Computed values

Q: What does mTASK give for Ga3Al3Te2SeS3 (P31m) (remark: doubtful)?
A: The hole mass (harmonic mean over directions) is 0.311 m_e.